DFT results

Q: What does DD-PBE0 on HSE06 geometries give for a palladium dopant on a zirconium site in monoclinic zirconia in P2₁/c (charge -3, spin 1/2, about C1 symmetry, nucleus: Zr with 7 O at 1.96 to 2.31 Å, 3.69 Å from the atom with the most spin) (remark: hardly checked against measurements for such a metal; the isotropic part lacks core polarization)?
A: The ⁹¹Zr anisotropic hyperfine coupling constant b (A∥ = a + 2b) is 0.53 MHz.

Task: estimate the DD-PBE0 on HSE06 geometries result for a complex of a scandium dopant on a hafnium site and a lanthanum dopant on a hafnium site in ordered Hf₀.₅Zr₀.₅O₂ in Pc (polar orthorhombic phase, Hf and Zr in alternate (001) planes, charge -1, spin 1/2, about C1 symmetry, nucleus: Zr with 7 O at 2.03 to 2.30 Å, 3.96 Å from the atom with the most spin) (remark: this charge is never the stable one; the isotropic part lacks core polarization).
Answer: ⁹¹Zr anisotropic hyperfine coupling constant b (A∥ = a + 2b) -5.56 MHz